Computed values

La2SnS5 (Pbam), self-trapped hole by DFT (r2SCAN) (remark: no self-trapped carrier was found) => polaron binding energy 0.00 eV
Ga3Al2P3S3 (Pmm2), self-trapped electron by DFT (r2SCAN) (remark: no self-trapped carrier was found) => polaron binding energy 0.00 eV